First-principles data

mBEEF predicts that Cd on the In site in LaNiIn (P31m, No. 157) (1 in 9) (remark: doubtful: it includes the strain energy of another functional's geometry) has a substitution energy of 0.5 eV.
PBEsol gives Mn on the Zr site (8-fold site) in Zr5Ge3 (P6_3/mcm, No. 193) (1 in 20) a substitution energy of 1.6 eV.
PET-OMat-S (machine-learned potential) predicts that Zr on the Nb site in A15 Nb3In (1 in 24) has a substitution energy of -0.2 eV.
PBEsol gives Ta on the Sc site in thortveitite-type Sc2Si2O7 (1 in 6) a substitution energy of 5.5 eV.
PBEsol predicts that Cr substituting for Pt in L10 NiPt (P4/mmm) (1 in 16) (remark: doubtful) has a substitution energy of -0.1 eV.
SevenNet-0 (machine-learned potential) gives O on the N site (next to 3 Nb and 3 Ta) in Ta2Nb3CN4 (P-6m2, No. 187) (1 in 16) a substitution energy of -0.8 eV.
r2SCAN predicts that Pd on the Ge site in scheelite-type ZrGeO4 (1 in 4) has a substitution energy of 5.7 eV.
r2SCAN+D3(BJ)-ATM predicts that C substituting for N (site 4 of 6) in AlB2N3 (Pm) (1 in 36) (remark: doubtful: the cell isn't fully relaxed) has a substitution energy of 3.7 eV.
PBEsol gives Hf substituting for Pu in PuH3 (P63/mmc) (1 in 6) (remark: not the ground state) a substitution energy of -0.3 eV.
r2SCAN gives Pt on the Ni site in Ir4NiCuGa2 (P4/mmm, No. 123) (1 in 4) (remark: doubtful) a substitution energy of 1.0 eV.
PET-OMat-S (machine-learned potential) predicts that Zn on the Pd site (site 5 of 5) in MnPd12Au3 (P4/mmm, No. 123) (1 in 24) has a substitution energy of -1.2 eV.
PET-OMat-S (machine-learned potential) predicts that Cu on the Co site in Zr2Co6B (Fm-3m, No. 225) (1 in 24) has a substitution energy of 0.4 eV.